According to DFT (PBEsol), Lu3Y3MoAs2 (lutetium yttrium molybdenum arsenide) [P-62m, No. 189] has a net magnetic moment of 0.00 μB/atom.
According to DFT (r2SCAN), the W-Pd compound W2Pd [C2/m, No. 12] has a net magnetic moment of 0.00 μB/atom.
At the DFT (r2SCAN) level, the Lu-Rh-Cd compound LuRh2Cd2 [I4/mmm, No. 139] shows a net magnetic moment of 0.00 μB/atom.
According to DFT (r2SCAN), ScZr23N32 (scandium zirconium nitride) [Pm, No. 6] has a net magnetic moment of 0.00 μB/atom.
At the DFT (r2SCAN) level, WTi4C4N [C2/m, No. 12] shows a net magnetic moment of 0.00 μB/atom.
According to r2SCAN+rVV10, the Cs-Pt-Ga compound CsPt3Ga4 [P4/mmm, No. 123] has a net magnetic moment of 0.00 μB/atom.
According to DFT (r2SCAN), the Fe-Al compound Fe6Al7 [R-3m, No. 166] has a net magnetic moment of 0.00 μB/atom.
At the DFT (r2SCAN) level, Th2CTe [R-3m] shows a net magnetic moment of 0.00 μB/atom.
At the r2SCAN+rVV10 level, LiNiCuZnSb2 [I212121] shows a net magnetic moment of 0.00 μB/atom.
At the r2SCAN+rVV10 level, aluminum telluride [Cc, No. 9] shows a net magnetic moment of 0.00 μB/atom.
At the r2SCAN+rVV10 level, CdZnMn2Te4 (cadmium zinc manganese telluride) [I-42m, No. 121] shows a net magnetic moment of 0.00 μB/atom.
According to r2SCAN+rVV10, NiRuTe4 [P21/c] has a net magnetic moment of 0.00 μB/atom.
According to DFT-LDA, Mo5N6 [P63/mcm] has a net magnetic moment of 0.00 μB/atom.
According to DFT (r2SCAN), Pd16AlBi7 [I4mm] has a net magnetic moment of 0.00 μB/atom.
At the DFT (r2SCAN) level, BaCaPd4Si4 (barium calcium palladium silicide) [C2, No. 5] shows a net magnetic moment of 0.00 μB/atom.
According to DFT (r2SCAN), NaBaSb (sodium barium antimonide) [P-62m, No. 189] has a net magnetic moment of 0.00 μB/atom.
According to DFT (r2SCAN), Ca2CoAlCr2O8 [P21/c] has a net magnetic moment of 0.00 μB/atom.
At the r2SCAN+D4 level, As12SeS8 [P-1, No. 2] shows a net magnetic moment of 0.00 μB/atom.
At the DFT (r2SCAN) level, Mg6V11TcO36 [Cm] (remark: the magnetic order is undecided) shows a net magnetic moment of 0.04 μB/atom.
At the r2SCAN+rVV10 level, full-Heusler GaTaFe2 shows a net magnetic moment of 0.00 μB/atom.
According to DFT (r2SCAN), MgSnI4 (magnesium tin iodide) [P-3m1, No. 164] has a net magnetic moment of 0.00 μB/atom.
According to HSEsol, CuIn5S8 [R-3m] has a net magnetic moment of 0.00 μB/atom.
At the r2SCAN+rVV10 level, AcSCl [Pnma, No. 62] shows a net magnetic moment of 0.00 μB/atom.
At the DFT (r2SCAN) level, TlBa3F9 (thallium barium fluoride) [R-3m, No. 166] shows a net magnetic moment of 0.00 μB/atom.